First-principles data

Calculations on the (11-20) surface of CsICl6 (R-3m) (15.0 Å film) with mBEEF yield an ionization energy of 7.79 eV. With LDA+U, we obtain for neutral Co on the In site in InCoF6 (R-3) (32-atom cell) (remark: doubtful: the cells may differ in a second way, such as a distortion that only some of them made, so their differences needn't come from the stated change) a density of electronic states g(E) within roughly 0.4 eV on either side of the Fermi level of 0.180 states/eV per atom. Calculations on Sc4AsSe3 (I4/mmm) with HSE12 yield a density of electronic states g(E) within roughly 0.4 eV on either side of the Fermi level of 0.325 states/eV per atom. With PBEsol, we obtain for Zr3Rh2AuAl3 (P-62m) a cell volume per atom of 17.3 Å^3/atom.